Calculated properties

compound  space group  case  functional  surface energy [J/m2]
rock-salt magnesium sulfide  Fm-3m, cubic  (110)-oriented surface, film thickness 9.2 Å  MACE-MPA-0 (machine-learned potential)  0.84